Simulation summary

Crystal	Symmetry	Functional	Calculated band gap including spin-orbit coupling [eV]
CoPtZnAl	F-43m	r2SCAN	0.00
TaCo$_4$Al$_3$	No. 139	r2SCAN	0.00
CrNi$_3$Pt$_{12}$	No. 123	r2SCAN	0.00
Pd2Pt8Cu	C2/m	r2SCAN	0.00
BaTe$_5$	No. 65	HSE06	0.00
Sc$_3$Hf$_2$TaN$_6$	No. 12	r2SCAN	0.00
FeIr$_5$	No. 123	r2SCAN	0.00
Ca$_3$PdSb$_3$	No. 12	HSE06	0.00